Compound  Space group  Functional  Remark  Magnetic moment [μB/atom]  experiment
L12 Zr₃In  -  r2SCAN  -  0.00  -
ordered Ge₀.₈₇₅Si₀.₁₂₅O₂  P2  r2SCAN  -  0.00  -
CsTaO3  Fd-3m  r²SCAN+rVV10  -  0.00  -
Zn₂InGa₂As₃Te₂  Imm2  r²SCAN+rVV10  -  0.00  -
KNaCaSnO₄  I4̄  HSE06  -  0.00  -
Fe₈SiO₃(PO₄)(P₂O₇)₃  P1  r²SCAN+U  -  0.00  -
La₈RuTa₇O₃₁N  P1  r2SCAN  -  0.00  -
Sr₁₂IrTa₇O₃₂  P1  HSE06  the magnetic order is undecided  0.04  -
SnTa₂F₁₂  P2₁3  r2SCAN  -  0.00  -
BiI3  Cmcm  r²SCAN+rVV10  -  0.00  -
Na₇AuSi₄O₁₂  P1  r2SCAN  -  0.00  -
Rb₂KVSe₃S  Pnma  r²SCAN+rVV10  -  0.00  -
CrO₂  Pbca  r2SCAN  -  0.67  CrO2 (P42/mnm): saturation moment per atom 0.677 μB
ordered BaZr₀.₅Ti₀.₅S₃  Pc  r2SCAN  -  0.00  -
Zr8AgAl2Pb4N4  Pm  r2SCAN  -  0.00  -
Mn₂Ga₂S₅  P3̄m1  r²SCAN+rVV10  -  0.00  -